Within DFT-HSE06, orthorhombic Cu2KSe4Ta (No. 40) is found to have a ΔH_f of -0.88 eV atom⁻¹.
layered LiCrO2 (R-3m) was studied in DFT-r2SCAN, where its ΔH_f equals -2.43 eV atom⁻¹.
Ta2NiTe3 (C2/m) was studied in r²SCAN+rVV10, where its ΔH_f equals -0.38 eV atom⁻¹.
orthorhombic Ba2K3MgSb3 (No. 38) was studied in DFT-HSE06, where its ΔH_f equals -0.83 eV atom⁻¹.
cubic AlCs2F6Na (No. 225) was studied in DFT-HSE06, where its ΔH_f equals -3.27 eV atom⁻¹.
CsNb4Br11 (Pmma) was studied in r²SCAN+rVV10, where its ΔH_f equals -1.23 eV atom⁻¹.
Within r²SCAN+rVV10, trigonal Bi3CsTe6Tl2 (No. 164) is found to have a ΔH_f of -0.48 eV atom⁻¹.
monoclinic Cl9H3Sb4 (No. 6) was studied in r²SCAN+D4, where its ΔH_f equals -0.73 eV atom⁻¹.